Rh5Mg in R32, No. 155 was studied in PET-OMat-S (machine-learned potential), where its C44 equals 58.49 GPa, its Hill-averaged Poisson ratio equals 0.312, its polycrystalline longitudinal sound velocity equals 5.336 km s⁻¹, its S-wave velocity of the polycrystalline material equals 2.789 km s⁻¹ and its θD from elastic constants equals 381.9 K. Ga4BSb5 in I-4, No. 82 was studied in PET-MAD-S 1.6 (machine-learned potential), where its C44 equals 48.96 GPa, its Hill-averaged Poisson ratio equals 0.227, its empirical-model Hv equals 5.776 GPa, its polycrystalline longitudinal sound velocity equals 4.364 km s⁻¹, its S-wave velocity of the polycrystalline material equals 2.594 km s⁻¹ and its θD from elastic constants equals 287.8 K. Within r2SCAN meta-GGA, Na6O2S in P-31m, No. 162 is found to have a C44 of 20.01 GPa, a largest normal-mode wavenumber at the simulation cell's Brillouin-zone center of 399.0 cm⁻¹, a Hill-averaged Poisson ratio of 0.278, a polycrystalline longitudinal sound velocity of 5.222 km s⁻¹, a S-wave velocity of the polycrystalline material of 2.895 km s⁻¹ and a θD from elastic constants of 352.7 K. ZnPtRhHf in I-4m2, No. 119 was studied in MACE-MPA-0 (machine-learned potential), where its C44 equals 92.52 GPa, its Hill-averaged Poisson ratio equals 0.337, its polycrystalline longitudinal sound velocity equals 4.527 km s⁻¹, its S-wave velocity of the polycrystalline material equals 2.244 km s⁻¹ and its θD from elastic constants equals 299.0 K. AlIrZrMg in F-43m, No. 216 was studied in DFT (PBEsol), where its C44 equals 101.7 GPa, its Hill-averaged Poisson ratio equals 0.312, its polycrystalline longitudinal sound velocity equals 5.278 km s⁻¹, its S-wave velocity of the polycrystalline material equals 2.760 km s⁻¹ and its θD from elastic constants equals 362.2 K. Within DFT (PBEsol), Zn2CuZr in F-43m, No. 216 is found to have a C44 of 59.93 GPa, an unscreened plasma energy averaged over polarisation directions of 5.242 eV, a (ρλ)_avg over directions of 12.16 10⁻¹⁶ Ω m², a Hill-averaged Poisson ratio of 0.348, a polycrystalline longitudinal sound velocity of 4.809 km s⁻¹ and a S-wave velocity of the polycrystalline material of 2.321 km s⁻¹. MnSrF6 in R-3m, No. 166 was studied in PET-OMat-S (machine-learned potential), where its C44 equals 22.59 GPa, its Hill-averaged Poisson ratio equals 0.372, its polycrystalline longitudinal sound velocity equals 4.279 km s⁻¹, its S-wave velocity of the polycrystalline material equals 1.934 km s⁻¹ and its θD from elastic constants equals 275.3 K. Within MACE-MPA-0 (machine-learned potential), Mo2W2TaC5 in P3m1, No. 156 is found to have a C44 of 128.3 GPa, a Hill-averaged Poisson ratio of 0.318, a polycrystalline longitudinal sound velocity of 7.056 km s⁻¹, a S-wave velocity of the polycrystalline material of 3.643 km s⁻¹ and a θD from elastic constants of 554.0 K.